| formula | symmetry | system | functional | remark | result |
|---|---|---|---|---|---|
| LaLiS$_{2}$ | P2$_{1}$/c | - | r2SCAN meta-GGA | - | isochoric specific heat capacity (298 K) 0.428 J/g·K |
| Cu$_{5}$YBa$_{2}$S$_{6}$ | C2/m | - | HSE06 with spin–orbit coupling | - | conductivity-to-relaxation-time ratio (undoped, most conductive direction, 900 K) 0.00016 ×10¹⁸ per Ω m s; second-largest principal value of intrinsic σ/τ at 900 K 5.9e-05 ×10¹⁸ per Ω m s; relaxation-time-normalized conductivity at 900 K (undoped, third-highest principal value) 2.4e-05 ×10¹⁸ per Ω m s |
| ordered CuIn$_{0.5}$Al$_{0.5}$Se$_{0.5}$S$_{1.5}$ | P1 | p-type carriers | HSE06 with spin–orbit coupling | - | thermoelectric power (TEP) at 600 K with doping of 1e+18 per cubic centimetre 703 μV/K; thermoelectric power (TEP) at 600 K with doping of 1e+19 per cubic centimetre 505 μV/K; thermoelectric power (TEP) at 600 K with doping of 1e+20 per cubic centimetre 314 μV/K; thermoelectric power (TEP) at 600 K with doping of 1e+21 per cubic centimetre 149 μV/K |
| ordered In$_{0.75}$Al$_{0.25}$As | P-43m | - | r2SCAN+rVV10 | - | isochoric specific heat capacity (298 K) 0.278 J/g·K |
| AgSrBaSb | F-43m | - | r2SCAN+rVV10 | - | phonon cutoff frequency 131 cm⁻¹; highest zone-center longitudinal optical phonon frequency 129 cm⁻¹; ⟨ω$_{ph}$⟩ 77 cm⁻¹; Debye temperature from the mean phonon frequency 148 K; width of the largest phonon bandgap 0 cm⁻¹; zero-point energy 14.3 meV per atom |
| CrTl$_{2}$NaF$_{6}$ | Fm-3m | - | r2SCAN+U | without LO-TO splitting | highest optical phonon frequency at Γ 528 cm⁻¹ |
| WInO$_{4}$ | Cmmm | - | r2SCAN+U | - | mean phonon frequency ⟨ω⟩ for In atoms 180 cm⁻¹; mean phonon frequency ⟨ω⟩ for W atoms 182 cm⁻¹; mean phonon frequency ⟨ω⟩ for O atoms 461 cm⁻¹ |
| PdCs$_{2}$As$_{2}$ | Cmcm | electrons as charge carriers | r2SCAN with spin–orbit coupling | The undoped crystal's own electrons and holes change the coefficient by 10 μV/K or more up to 10¹⁹ per cm³ at 900 K, and the second set's often at heavier doping and lower temperature too. Those values hang on the gap, and on giving electrons and holes the same relaxation time. r2SCAN usually makes a gap too narrow. HSE06 gives these bands a gap of 1.40 eV | thermoelectric power (TEP) at 600 K with doping of 1e+18 per cubic centimetre -685 μV/K; thermoelectric power (TEP) at 600 K with doping of 1e+19 per cubic centimetre -488 μV/K; thermoelectric power (TEP) at 600 K with doping of 1e+20 per cubic centimetre -292 μV/K; thermoelectric power (TEP) at 600 K with doping of 1e+21 per cubic centimetre -111 μV/K |
| Bi$_{2}$GeO$_{5}$ | Cm | - | r2SCAN meta-GGA | - | frequency of the strongest Raman-active phonon 213 cm⁻¹; area percentage of the strongest Raman peak 20; Raman efficiency (strongest line) 210 ×10⁻⁹ per cm per sr; Raman scattering efficiency dS/dΩ summed over all modes 1000 ×10⁻⁹ per cm per sr; average electronic dielectric constant 4.52 |
| Na$_{4}$SiO$_{4}$ (sodium orthosilicate) | P-1 | T = 300 K | r2SCAN meta-GGA | - | phononic part of the thermal conductivity 2.9 W m-1 K-1; isotopically pure κ$_{ph}$ 2.9 W m-1 K-1; lattice thermal conductivity κ$_{L}$ for 100 nm grains 2.5 W m-1 K-1; phonon thermal diffusivity 1.1 mm²/s; constant-volume heat capacity 2.54 MJ/(m³ K); heat-capacity-weighted anharmonic linewidth-to-frequency ratio in percent 3.2 |
| MoNiP | P-62m | - | r2SCAN meta-GGA | - | a-axis resistivity at 300 K 95 micro-ohm cm; c-axis resistivity at 300 K 96 micro-ohm cm |
| CdCN$_{3}$H$_{6}$I$_{3}$ | Cc | - | r2SCAN meta-GGA | signs depend on the cell's orientation | SHG coefficient d$_{33}$ -3.78 pm/V; SHG coefficient d$_{32}$ 1.88 pm/V; SHG coefficient d$_{31}$ 1.78 pm/V; SHG coefficient d$_{11}$ 1.76 pm/V; SHG coefficient d$_{13}$ -1.48 pm/V; SHG coefficient d$_{12}$ 1.17 pm/V |